| Formula | Case | Theory | Force pulling the fragment of 1 Al and 1 Cl back (at 14.59 fs) [eV/Å] | Force pulling the fragment of 1 Al and 1 Cl back (at 26.99 fs) [eV/Å] | Force pulling the fragment of 1 Al and 1 Cl back (at 43.02 fs) [eV/Å] | Force pulling the fragment of 1 Al and 1 Cl back (at 63.32 fs) [eV/Å] | Force pulling the fragment of 1 Al and 1 Cl back (at 86.59 fs) [eV/Å] | Force pulling the fragment of 1 Al and 1 Cl back (at 109.96 fs) [eV/Å] |
|---|---|---|---|---|---|---|---|---|
| Cl-modified Al(100) (6.3 Cl nm⁻² added to the bare surface) | recoil ejection of AlCl from the surface, kick along the outward normal to the group fragment of 1 Al and 1 Cl as a whole with ligands that it shared with its neighbours, which has 7 Al-Al and 1 Cl-Al bonds to the surface and whose Al lies 5.03 Å below the highest atom, 1.27 nm² cell at 0 K, one trajectory after a recoil of 4.885 eV | r2SCAN molecular dynamics | 1.21 | 1.72 | 1.94 | 1.55 | 0.78 | 0.64 |